DFT results

crystal	symmetry	system	functional	remark	result
aqueous oxidation of the Si-Si bond of SiH(NH2)2-SiH3 (a cluster model of silicon-rich nitride) by HO2⁻	-	3 further explicit waters, etchant at 1 mol/L, multistep oxidation	ωB97M-V/C-PCM//B3LYP-D4	this method missed its lab check	G(reactant complex) − G(separated reactants) at 25 °C 21.9 kJ/mol; Gibbs energy of activation Δ‡G for TS1 measured from the isolated reactants (formation of the Si-O bond, 25 °C) 28.8 kJ/mol; free energy ΔG of the reaction intermediate referenced to infinitely separated reactants (adduct, 25 °C) 1.8 kJ/mol; Gibbs free energy change from the free reactants to the second transition state (Si–O bond forms as the Si–Si and O–O bonds break) at 25 °C 26.0 kJ/mol; Gibbs energy ΔG of the post-reactive complex relative to the reactants at infinite separation (25 °C) -547.6 kJ/mol
quartz (SiO2)	P3221, No. 154	Ge_Si-Sn_Si, charge -1, spin 1/2, about C1 symmetry, nucleus: Ge with 4 O at 1.71 to 1.75 Å, part of the defect, 3.0 Å from the atom with the most spin	DD-PBE0 on HSE06 geometries	a lower, rearranged state exists	CQ(⁷³Ge) 41.5 MHz; N↑ − N↓ in the atom's Voronoi cell 0.013 electrons